Calculated properties

We ran revTPSS on rhombohedral NaLiSbNbO6 in R3 (remark: doubtful: it includes the strain energy of another functional's geometry) and found that its energy of mixing from Li2SbNbO6 and Na2SbNbO6 in the R3 structure is 20.94 meV/atom.

We ran PBE+rVV10L on rhombohedral ordered Na0.5Li1.5SbNbO6 in R3 (remark: doubtful: it includes the strain energy of another functional's geometry) and found that its energy of mixing from Li2SbNbO6 and Na2SbNbO6 in the R3 structure is 18.61 meV/atom.